Computed values

formula & space group & case & functional & remark & result \\
\hline
Ti₅Si₃ (pentatitanium trisilicide) & #193 & off-center substitutional N at the Ti site, Ti 4d site & PBEsol + defect scattering theory & not checked against measurements; only the initial slope, as a whole at.% may add far less & orientationally averaged specific residual resistivity (dilute limit) 107 μΩ cm per at.% \\
Si-for-Hf substitution at a (011)-plane 90° domain wall with head-to-tail polarization in the Pca2_1 phase of HfO₂ & - & twin wall (a,b,c) → (a,c,b), defect of charge 0 at fractional coordinates (0, 0, 0) of the nonpolar parent phase, one per 74 Å² of wall, no oxygen leaves its cation tetrahedron as the wall moves & r²SCAN+rVV10 & not checked against measurements & DW migration barrier, defect-free, same wall area 0.069 eV \\
pseudomorphic Re on W(110) & - & - & RPBE & the same calculation in r2SCAN+rVV10 missed its lab check on wetting & energy per atom to add ML 1, referenced to strain-free bulk metal (negative if wetting) 0.01 eV; film growth energy per atom for monolayer 2, referenced to the relaxed bulk metal 0.19 eV; film growth energy per atom for monolayer 3, referenced to the relaxed bulk metal 0.22 eV; change in surface energy on adding the first monolayer, relative to the bulk metal 0.02 J/m²; adsorption energy per atom of the first monolayer, free-atom reference (positive = exothermic) 7.04 eV; energy per film atom to move the first monolayer from on top of the substrate to just below its top layer 0.27 eV \\
the gas-phase dissociation WEtCl5⁻ → WEtCl4⁻ + Cl & - & - & ωB97M-V//ωB97X-D3(BJ) & not checked against measurements; far from the other functionals & ΔE of dissociation at 0 K 2.66 eV \\
amorphous Ga2O3 & - & O atom (bonded to 3 Ga; 3.78 Å from the defect) at an O vacancy (charge +2; the missing O was bonded to 3 Ga; nearest metals Ga at 1.9 Å, Ga at 2.1 Å, Ga at 2.3 Å, Ga at 3.0 Å and Ga at 3.1 Å) & r2SCAN & such values missed their lab check; a learned potential made the glass; includes a lasting rearrangement of the glass & oxygen-17 quadrupolar coupling C_Q 5.80 MHz; EFG asymmetry parameter η 0.56 \\
gas-phase dissociation SiMe(NH2) → Si(NH2) + CH3 & - & - & CCSD(T)//ωB97X-D3(BJ) & not checked against measurements & BDE(0 K) 3.09 eV \\
reaction Ti(N(CH3)2)4(g) + Si2Cl6(g) + H2(g) → TiSi2(s) + 4 CH3NCH2(g) + 6 HCl(g) & - & - & optB88-vdW//rev-vdW-DF2 & this method missed its lab check, putting depositions too far uphill & ΔE_rxn (electronic) 9.96 eV; ΔG at 200 °C with each gas at 1 bar 4.45 eV; ΔG at 300 °C with each gas at 1 bar 3.45 eV; ΔG at 400 °C with each gas at 1 bar 2.45 eV \\
removal of one neutral iodine atom from gaseous CFClI⁻ to leave CFCl⁻ & - & - & ωB97M-V//ωB97X-D3(BJ) & not checked against measurements & ΔE of dissociation at 0 K 2.42 eV \\
the aqueous cleavage of the Si-O bond of Si(OH)3-OSiH3 (a cluster model of SiO2) by water (helped by H2SO4) & - & 3 further explicit waters, etchant at 1 mol/L, its parts already together, associative path & ωB97M-V/SMD//B3LYP-D4 & this method missed its lab check & E_elec(RC) rel. to isolated reactants -52.3 kJ mol⁻¹; electronic energy of the first saddle point (Si–O bond making with H transfer) relative to the separated-reactant asymptote 6.9 kJ mol⁻¹; ΔE_el (separated reactants → INT1 adduct) 0.7 kJ mol⁻¹; ΔE(TS2, H transfer) relative to separated reactants 14.2 kJ mol⁻¹; ΔE_elec of INT2 (adduct) vs. separated reactants 7.0 kJ mol⁻¹; TS3 electronic energy (Si-O bond breaks, vs. free reactants) 7.7 kJ mol⁻¹ \\
SiFCH₃ on Ru(0001) & - & - & rev-vdW-DF2 & - & shortest Si–Ru bond length between adsorbate and surface 2.40 Å; d_C–H of the adsorbed species 1.10 Å; d_C–Si of the adsorbed species 1.87 Å; d_Si–F of the adsorbed species 1.67 Å \\
2H-molybdenum(IV) selenide & #194 & Bᵢ & HSE06 & - & minimum B–Mo interatomic distance in charge state +1 1.98 Å; minimum B–Mo interatomic distance in charge state -1 2.12 Å \\
HfO₂ in the polar orthorhombic Pca2_1 phase & - & coherently strained (011) film, -1% biaxial, single ferroelectric domain, 1-axis long, 3-axis parallel to the fluorite-referenced polarization & r²SCAN+rVV10 & not checked against measurements & piezoelectric charge constant d33,f of a clamped film, perpendicular to the film plane -1.02 pm/V \\
(Zn, O)-codoped zb-GaN (Zn on 2.08% of cation sites, O on 2.08% of anion sites) & - & no applied stress, one SQS realization with cell contents Ga₄₇ZnN₄₇O & HSE06 on r²SCAN+rVV10 geometries & not checked against measurements & E_VBM − E_VBM(wurtzite), aligned at the anions 0.03 eV; ΔE_c relative to wurtzite (anion-aligned) -0.19 eV \\
gaseous TiCl2(NH3) & - & name: amminedichlorotitanium & B2GP-PLYP-D3(BJ)//ωB97X-D3(BJ) & not checked against measurements; a ground state's spin is unsure & AEA 0.43 eV; anion VDE 0.48 eV \\
the gas-phase dissociation ZnMe(SiMe3) → Zn(SiMe3) + CH3 & - & - & ωB97M-V//ωB97X-D3(BJ) & not checked against measurements & BDE(0 K) 3.01 eV \\
C2H2 adsorbed on Ni(111) & - & - & detailed balance with unit sticking on r²SCAN+rVV10//rev-vdW-DF2 & the same calculation in rev-vdW-DF2 missed its lab check on binding energies & log10 k_des(200 °C) in s⁻¹ -14.6; log10 k_des(300 °C) in s⁻¹ -9.1; log10 k_des(400 °C) in s⁻¹ -5.3 \\
NaCl-type MgO with 2 Be substituted for Mg per 16 formula units & - & one quasi-random cell, (111) film at 0% biaxial strain, space group Cm & PBEsol & not checked against measurements & deformation energy vs. the unstressed lattice 0.0 meV per formula unit; average in-plane stress σ_avg (> 0 for tension) 0.0 GPa \\
near-interface oxygen vacancy in a-SiO₂/a-InGaZnO₄, structural model 2 & - & distance to interface 1 = 4.4 Å, in a-SiO₂, Si coordination number 2 & TASK & one site in one model; a nearby site is lower; a lower state of another sort isn't counted; not converged with the cell's size; the same calculation in HSE06 missed its lab check & E_t − E_v (+2/0), a-InGaZnO₄ 1.39 eV \\
the reactant complex of the gas-phase abstraction Co(tmeda)Cl2 + H → Co(tmeda)Cl + HCl & - & triplet; tmeda: tetramethylethylenediamine & ωB97X-D3(BJ) & - & ΔS with respect to the free reactants at 298 K and 1 bar -115.8 J/(mol K); cobalt–hydrogen interatomic distance for the additional bond joining the reactants 1.45 Å; Mayer bond order for the additional inter-reactant Co-H bond 0.80; overall charge on the first reactant's atoms by Hirshfeld (stockholder) partitioning 0.01 e; total spin population on the atoms of the first reactant 2.17 \\
amorphous In-Ga-Zn-O (In:Ga:Zn = 1:4:1) & - & Ga atom (with a share of the trapped electrons; neighbours O at 1.89, 1.90 and 1.93 Å; nearest metal In at 2.61 Å; 1.55 Å from the defect) at an O vacancy (charge 0; the missing O was bonded to 1 In and 2 Ga; nearest metals In at 1.1 Å, Ga at 1.5 Å, Ga at 3.2 Å, Ga at 3.3 Å and Ga at 3.4 Å) & LAK on r²SCAN geometries & such values missed their lab check; a learned potential made the glass; includes a lasting rearrangement of the glass & ⁷¹Ga C_Q -13.0 MHz; EFG asymmetry parameter η 0.24 \\
wurtzite gallium mononitride & - & V_Ga–V_N center, charge +3, spin 3/2, about Cs symmetry, nucleus: Ga with 4 N at 1.94 to 1.95 Å, 3.51 Å from the atom with the most spin, mean of 2 alike & r²SCAN on HSE06 geometries & a state with opposed spins is lower; the ground state is unsure; the isotropic part lacks core polarization; in a test radical the isotropic part was over 25% off the all-electron value & A_iso(⁶⁹Ga) -4.08 MHz; ⁶⁹Ga anisotropic hyperfine parameter b (A∥ = a + 2b) 0.22 MHz \\
Si(001)-(2×1) slab with the remaining surface sites passivated by hydrogen & - & band of the wag of SiH2 bonded to Ge and Si (one mode per cell) at the reacting site after the step Si2H6(g) → Si2H5* + H* (at the two atoms of one dimer (bare Si and bare Ge)), 2.4 nm² supercell & PBEsol & not checked against measurements; the product may have lower forms & integrated IR absorption intensity per cell, polarised along the surface normal 39 km/mol \\
a shorted capacitor of polar (Pca21) Hf0.5Zr0.5O2 (001) between Mo(110) electrodes & - & 8 cation planes thick, ordered alloy, bcc Mo strained to fit the film, abrupt single-domain model, polarization counted from cubic fluorite, with 1 O added for each outermost cation at its top interface & r²SCAN+rVV10 & not checked against measurements; such voltages were far off in lab checks, mostly with the wrong sign & built-in potential V_bi (n-type Schottky barrier at the top electrode minus that at the bottom, at D = 0) 0.28 V \\
L12 ScPt₃ & #221 & r²SCAN geometry & r²SCAN + spin-orbit coupling & - & specific Sharvin conductance, (001) plane 0.683 ×10¹⁵ S/m²; specific Sharvin conductance, (110) plane 0.689 ×10¹⁵ S/m²; specific Sharvin conductance, (111) plane 0.719 ×10¹⁵ S/m² \\